| crystal | symmetry | theory | result |
|---|---|---|---|
| Sc2TiN3 | I4/mmm | r²SCAN | Allen-Dynes logarithmic average frequency ωln calculated with the r2SCAN functional 34.7 meV; intrinsic London penetration depth calculated with r²SCAN 47 nm; r2SCAN superconducting coherence length in the clean limit 506 nm; superconducting gap variation over the Fermi surface (r2SCAN) 319 %; twice the first moment of the Eliashberg function α²F(ω) in r2SCAN 841 meV² |
| MoBeB | P6₃/mmc | r²SCAN | Allen-Dynes logarithmic average frequency ωln calculated with the r2SCAN functional 32.2 meV; twice the first moment of the Eliashberg function α²F(ω) in r2SCAN 587 meV² |
| ScRh3 | Pm-3m | r²SCAN | Allen-Dynes logarithmic average frequency ωln calculated with the r2SCAN functional 17.7 meV; intrinsic London penetration depth calculated with r²SCAN 40 nm; r2SCAN superconducting coherence length in the clean limit 689 nm; twice the first moment of the Eliashberg function α²F(ω) in r2SCAN 158 meV² |